Simulation summary

Task: estimate the GGA-PBEsol result for rhombohedral AlIn3P4 in R3m, No. 160.
Answer: volume 24 Å3/atom